DFT results

Calculations on a Si dangling bond (backed by three Si) with added Cl near the interface of Al2O3 on Si(001) (0.6 Å into the Si from interface 2, the lower (001) face of Si against Al2O3) with HISS (remark: one site in one model; the site was built around H, so may be tight; a lower structure may be missing; not checked against measurements) yield a passivation reaction energy referenced to molecular Cl2 (EF at Si mid-gap, negative = exothermic) of -2.88 eV and a passivation energy with HCl, releasing 1/2 H2 (negative if exothermic, Fermi level at Si midgap) of -1.86 eV. With harmonic transition-state theory on RPBE//rev-vdW-DF2, we obtain for the reaction H2* → 2 H* on Ni-terminated δ-Ni2Si(100) (axes b < a < c) precovered with 5.7 SiCl per nm² (1.05 nm² cell) a log10 k_fwd (s⁻¹) at 200 °C of 11.3, a log10 k_fwd (s⁻¹) at 300 °C of 11.6, a log10 k_fwd (s⁻¹) at 400 °C of 11.8, a 300 °C reverse rate constant per site at unit coverages, log10(k/s⁻¹) of 10.8 and a log10 of the reactive sticking coefficient at 300 °C, neglecting site blocking by the layer of -3.2. With optB88-vdW//rev-vdW-DF2, we obtain for Rh(MeCp)(chd) adsorbed on Rh(111) precovered with 7.6 O per nm² (1.57 nm² cell, chd: 1,3-cyclohexadiene) (remark: the same calculation in rev-vdW-DF2 missed its lab check on clean surfaces; includes a transfer of charge that depends on the cell, and is probably overstated; the layer has a lower arrangement that the search missed; the search may have missed a lower arrangement of the layer) an energy of adsorption (negative = exothermic) of -1.42 eV. Calculations on Cd1 Se1 in P63mc (wurtzite structure, in shear on (0001) along [2-1-10], other stresses relaxed) with PBEsol (remark: the same calculation in r2SCAN missed its lab check) yield a theoretical shear strength at the first true-stress peak of 2.32 GPa. Calculations on a loss peak (mostly the N-H stretch of hydrogen-bonded NH2 bonded to Hf and Si; the higher in wavenumber of 2 such) in the infrared difference spectrum (after less before, reacting groups only, field normal to the surface, 20 cm-1 line width) of the step N-HfCl2(NH2)* + NH3 → N-HfCl(NH2)2* + HCl (earlier: HfCl4 binds at N-H and loses Cl as HCl, then NH3 replaces the grafted group's Cl with NH2, releasing HCl) on β-Si3N4(0001) with NH2 and NH coverages of 6.0 and 6.0 nm⁻² (1.5 nm² cell) with r²SCAN+rVV10 (remark: such values missed their lab check in r2SCAN+rVV10; the product may have lower forms) yield a harmonic vibrational frequency of 3364 cm⁻¹. Calculations on Ta on Al's site in alpha-Al2O3 in R-3c (net spin 0 μB at charge +2 and 1 μB at charge +1) with r2SCAN (remark: such barriers missed their lab check, and real ones can be far lower) yield a non-radiative electron-capture barrier by Marcus theory, starting from charge state +2 of 1.05 eV, a classical activation energy for hole capture at charge +1, from the CC diagram of 1.52 eV and a hole capture barrier from Marcus theory (initial charge state +1) of 1.34 eV. With HSE06 ΔSCF on r²SCAN+rVV10 geometries, we obtain for an N atom (in C8H20N2OTa; bonded to 2 C and Ta) of the adsorbed product of the step O-Ta(NtBu)(NEt2)2* + H2O → O-Ta(NtBu)(NEt2)(OH)* + HNEt2 (earlier: Ta(NtBu)(NEt2)3 binds at O-H and loses NEt2 as HNEt2) on non-crystalline Ta2O5 carrying 4.7 OH per nm² of surface (coverage 0.79 per nm²) (remark: its lab check passed, but had no case like this; one small patch, and a learned potential made the glass; the surface is metastable, as it has a lower form; the product may have lower forms) an EB(N 1s) (adsorbate-free surface E_vac = 0, calibrated to one experimental line) of 402.99 eV. With LDA, we obtain for monolayer SiGeSe2 in the SnS structure, Si and Se on top, Ge and Se at the bottom (relaxed from a polar start) (remark: not checked against measurements; another form is lower than the polar one) a mean effective charge of a metal cation over its polar off-centre shift of 6.0 e. With r²SCAN+rVV10, we obtain for the band of the bend of CH bonded to two C and Ru (the 4th highest in wavenumber of 4 such; 6 modes per cell) at the reacting site before the step O-H* + O-Ru(C5H5)* → (O)2Ru* + CpH (earlier: RuCp2 binds at O-H and loses Cp as CpH) on amorphous SiO2 surface carrying 4.1 × 10¹⁴ OH/cm² (1.5 nm² cell) (remark: such values missed their lab check in r2SCAN+rVV10; one small patch, and a learned potential made the glass) a lowest harmonic frequency in the band of 828 cm⁻¹ and a harmonic frequency ω of the band's highest-frequency mode of 901 cm⁻¹. With r2SCAN, we obtain for Co in Fm-3m (in shear on (111) along [11-2], other stresses relaxed) (remark: not checked against measurements; in PBEsol an instability sets in before the peak) a γ_eng at τ_peak of 10.5 %. With r2SCAN, we obtain for S substituting for Si at the metastable form of the coincidence interface of Si-terminated NiSi2(111) with N-terminated TiN(111) (substituting for Si 2.0 Å from the interface plane, one solute atom per 0.88 nm², matched at 7:12 surface cells, rotated by 10.9°, TiN strained by -2.8% and -2.8%) (remark: not checked against measurements; an idealized interface, with no sites tried inside the TiN; the clean interface may be only metastable; the solute relaxes over 1 Å off that site) an energy change on moving the solute from a substitutional site in bulk NiSi2 to the segregation site of -1.03 eV. Calculations on self-trapped holes (a peroxide at charge +2) in amorphous Ga-Zn oxide (Ga:Zn = 1:2) (on atoms within a few Å of an O site at the top of the valence band, originally bonded to Zn at 1.94 Å, Zn at 1.95 Å, Zn at 1.99 Å, Zn at 2.04 Å, Fermi level at the conduction band minimum, against the perfect film) with DD-PBE0 (remark: a learned potential made the glass; not checked against measurements, and a related check on crystals missed; a single hole may be bound too weakly; one site in one model) yield a formation energy at charge +1 of 3.18 eV. With PBEsol on HSE06 geometries, we obtain for a titanium–chlorine defect pair (Ti_Si–Cl_C) in 4H-SiC (4H polytype, charge +2, spin 1/2, on the quasi-cubic site of C and the quasi-cubic site of Si, about Cs symmetry) a total spin-up minus spin-down population of the C atoms of 0.17 electrons, a total spin-up minus spin-down population of the Cl atoms of 0.04 electrons, a total spin-up minus spin-down population of the Si atoms of 0.23 electrons and a total spin-up minus spin-down population of the Ti atoms of 0.55 electrons. Calculations on the third transition state in the aqueous cleavage of the Si-O bond of Si(OH)2-O in the ring Si(OH)2O(SiH2O)3 (a cluster model of SiO2) by two HF (3 further explicit waters, etchant at 1 mol/L, its parts already together, associative path; at this point: Si-O breaks and 4 H transfers) with B3LYP-D4/C-PCM yield a Si–O distance to the leaving group of 1.862 Å and a magnitude of the imaginary vibrational frequency of 344 cm⁻¹. Calculations on a tantalum atom occupying a gallium lattice site (Ta_Ga) in CuAu-type In0.5Ga0.5As (net spin 0 μB at charge +2 and 1 μB at charge +1) with HSE06 yield a ΔQ in the one-dimensional configuration coordinate diagram (+2/+1) of 1.49 amu^½ Å and a max. atomic displacement, +2/+1 of 0.05 Å. With B3LYP-D4/C-PCM with no outer waters, we obtain for the aqueous [Ce(CH4N2O)(H2O)7]³⁺ ion (dodecahedral, doublet, ligand bound by 1 carbonyl O; ligand, in any protonation state: urea) a distance from the most positive H to its bonded O atom of 0.971 Å, a zero-point energy (ZPE) of 602.2 kJ mol⁻¹ and a CN_Ce of 8.